First-principles data

With PBE+U, we obtain for CoNiO6Sm2 (P2_1/c) a formation energy of -2.58 eV per atom.

Calculations on SnGe9 (Imm2) with LDA yield a formation energy of 0.02 eV per atom.

Calculations on CdPbSeTe (P3m1) with PBEsol yield a formation energy of -0.31 eV per atom.

Calculations on InLaPb (I4_1md) with r2SCAN yield a formation energy of -0.51 eV per atom.

With MACE-MPA-0 (machine-learned potential), we obtain for Bi2Pd (Pnnm) a formation energy of -0.23 eV per atom.

Calculations on CoPd (P-6m2) with PBE yield a formation energy of 0.09 eV per atom.

Calculations on Ge3Sn4Ta (P3m1) with rSCAN (remark: doubtful: it includes the strain energy of another functional's geometry) yield a formation energy of 0.43 eV per atom.

Calculations on ordered Ga0.5Al0.5BN2 (Pmm2) with PBE+D3(BJ) yield a formation energy of -0.19 eV per atom.

With PBE, we obtain for TiNbO4 (Cmmm) a formation energy of -2.81 eV per atom.

Calculations on CrPS3 (C2/m) with LDA (remark: doubtful: it includes the strain energy of another functional's geometry) yield a formation energy of -0.46 eV per atom.

With PBEsol, we obtain for Nb4FeSi (P4/mcc) a formation energy of -0.33 eV per atom.

With PBE+D3, we obtain for epsilon-indium monoselenide (remark: doubtful: it includes the strain energy of another functional's geometry) a formation energy of -0.53 eV per atom. When InSe (rhombohedral, R3m) is measured, the formation enthalpy is -118 kJ/mol (298 K).

With LDA, we obtain for ordered WS0.5Se1.5 (P-3m1) (P-3m1 order with 5% unlike pairs) (remark: doubtful: it includes the strain energy of another functional's geometry) a formation energy of -0.65 eV per atom.

Calculations on Au3SSe3V (R3m) with PBE yield a formation energy of -0.28 eV per atom.

With PBEsol, we obtain for ordered In0.2Al0.8Sb (R3m) a formation energy of -0.09 eV per atom.

With LDA, we obtain for Ge2NiRu (P2_1) (remark: doubtful: it includes the strain energy of another functional's geometry) a formation energy of -0.29 eV per atom.

Calculations on CdMgS3Zn (P3m1) with PBEsol yield a formation energy of -0.93 eV per atom.

With r2SCAN+D3(BJ), we obtain for ordered In0.25Ga0.75S (P3m1) (remark: doubtful: it includes the strain energy of another functional's geometry) a formation energy of -0.79 eV per atom.

With PBEsol, we obtain for C3Hf2V (P2/m) a formation energy of -0.70 eV per atom.

Calculations on PbSi (I-4m2) with SCAN yield a formation energy of 0.60 eV per atom.

Calculations on Br2Mg4NSb (I-4m2) with PET-OMAD-S (machine-learned potential) yield a formation energy of -0.73 eV per atom.

Calculations on Nd2ZnO4 (I4/mmm) with PBEsol yield a formation energy of -2.80 eV per atom.

Calculations on Al4In2N3Sb3 (P3m1) with LDA (remark: doubtful: it includes the strain energy of another functional's geometry) yield a formation energy of -0.40 eV per atom.

With PBEsol, we obtain for HfO8V2W (Pmmm) a formation energy of -2.52 eV per atom.